{"compound": "BaBiEu2Na3Sb2", "space_group": "Amm2, no. 38", "method": "HSE06", "theoretical band gap [eV]": 1.2}
{"compound": "ZrTi6Sn6", "space_group": "P6/mmm", "method": "r²SCAN", "shear modulus [GPa]": 65.5, "Young's modulus [GPa]": 161, "Poisson ratio": 0.23, "density [g/cm³]": 6.82, "hydrostatic bulk modulus [GPa]": 98.8, "universal anisotropy index": 0.01}
{"compound": "Ni5SiTe2", "space_group": "I4/mmm, no. 139", "method": "r²SCAN+rVV10", "volume [Å³ per atom]": 16}
{"compound": "Ca3PN", "space_group": "Pm-3m", "method": "HSE06", "theoretical band gap [eV]": 1.6}
{"compound": "Br8Ga2InK", "space_group": "P-3, no. 147", "method": "r²SCAN+rVV10", "mean electron effective mass [electron masses]": 0.48}
{"compound": "AgBaGaSn2", "space_group": "I-4m2, no. 119", "method": "r²SCAN", "resistivity times mean free path along worst axis [×10⁻¹⁶ Ω m²]": 43.0}
{"compound": "LaYMg2Ag4", "space_group": "R-3m", "method": "r²SCAN", "plasma frequency [eV]": 4.54, "rms Fermi velocity [×10⁵ m/s]": 4.82, "resistivity times mean free path [×10⁻¹⁶ Ω m²]": 12.6, "lowest plasma frequency [eV]": 3.81, "highest plasma frequency [eV]": 4.87, "resistivity times mean free path along best axis [×10⁻¹⁶ Ω m²]": 11.4}
{"compound": "AlB4Sc", "space_group": "Cmmm, no. 65", "method": "r²SCAN", "elastic constant (C44) [GPa]": 94.7, "elastic constant (C55) [GPa]": 88.1, "elastic constant (C66) [GPa]": 223}